Simulation summary

r²SCAN gives a defect pair of a H interstitial defect and a Hf-on-Al substitution in theta-aluminium oxide (lowest-energy structure taken separately for each charge) (remark: the pair may not be bound; not checked against measurements) a lowest principal value of the elastic dipole (positive if it expands the crystal) (charge +2, Fermi level at the valence band top) of 14.0 eV, a middle principal value of the elastic dipole (positive if it expands the crystal) (charge +2, Fermi level at the valence band top) of 20.3 eV and a highest principal value of the elastic dipole (positive if it expands the crystal) (charge +2, Fermi level at the valence band top) of 20.8 eV.
r2SCAN on r2SCAN+rVV10 geometries predicts that an O atom (in C3NiO3; bonded to C; O-C 1.14 Å) of the adsorbed product of the step Ni(CO)4 → Ni(CO)3* + CO* on clean (111) surface of iridium (adsorbed at an areal density of 0.98/nm²) (remark: the product may have lower forms; a charge-transfer final state, so the main line may lie higher) has a Bader charge of O (with the core hole, counting its charge) of -0.71 e and an adsorbate's gain of Bader electrons with the core hole (which overstates the charge transfer) of 0.90.
RPBE on rescaled rev-vdW-DF2 geometries predicts that the Si-terminated (021) surface of C49-TiSi2 containing one Sn-on-Ti point defect at a depth of 1.3 Å (axes a < c < b, Sn relaxes off the site) (remark: the same calculation in rev-vdW-DF2 missed its lab check on pure metals; the real surface would probably be partly covered by its own adatoms) has a substitution energy (Sn taken from solid α-Sn, Ti returned to solid Ti) of 2.20 eV.
harmonic transition-state theory on rev-vdW-DF2 gives the reaction Ru(tmm)(CO)3* → Ru(tmm)(CO)2* + CO* on Ru(10-15) precovered with 11.8 H per nm² (1.69 nm² cell, tmm: trimethylenemethane) (remark: this method missed its lab check on clean surfaces' barriers; may be too fast, as any rise to the separated fragments isn't counted) a log10 of the reaction probability per collision from the gas (300 °C, if the layer doesn't block it) of 0.0.
rev-vdW-DF2 predicts that (CH3)2NNH2* dissociation into N(CH3)2* and NH2* on Mo(110) with 2.9 preadsorbed (CH3)3CN per nm² (in-plane cell area 1.75 nm²) (remark: this method missed its lab check on clean surfaces' barriers; the clean surface's cell may differ in width) has an energy of the transition state less that on the clean surface, both relative to the gas of 1.28 eV.
HSE06 on r2SCAN geometries predicts that a Zn atom (bonded to 4 O; 2.24 Å from the defect) at an O vacancy (charge +2; the missing O was bonded to 1 In, 1 Ga and 2 Zn; nearest metals Zn at 1.9 Å, Zn at 2.2 Å, Ga at 2.4 Å, In at 2.6 Å and Zn at 3.1 Å) in amorphous In-Ga-Zn-O (In:Ga:Zn = 5:1:6) (remark: such values missed their lab check; a learned potential made the glass) has a quadrupole coupling C_Q of ⁶⁷Zn of 44.4 MHz.
r²SCAN predicts that cleavage through a sheet of Cl on N sites in the (10-10) plane of TaN (P-6m2) (WC-type structure, 2.95 Cl per nm² or 1 per 4 primitive cells of the plane, neutral cell, cut between atomic planes 1.70 Å apart, with N outermost on one side and Ta on the other) (remark: not checked against measurements; r2SCAN probably overstates the clean faces' magnetism) has a change in the rigid work of separation per Cl atom (from the pure crystal's) of -5.17 eV, a peak traction (in rigid separation) of 50.3 GPa and a relative change in the peak traction (from the pure crystal's) of -20.1 %.
r²SCAN gives an O atom (bonded to 3 In and 1 Ga; 3.49 Å from the defect) at an O vacancy holding one H (charge -1; as H on metal; the missing O was bonded to 1 In and 2 Ga; nearest metals Ga at 1.7 Å, In at 1.9 Å, Ga at 2.1 Å, Ga at 3.1 Å and Ga at 3.6 Å) in amorphous In-Ga-O with In:Ga = 1:5 (remark: such values missed their lab check; a learned potential made the glass; metals trap two of the electrons, and in HSE06 such forms are almost never as stable as charge +1) a quadrupole coupling C_Q of ¹⁷O of 2.40 MHz and a field-gradient asymmetry η of 0.86.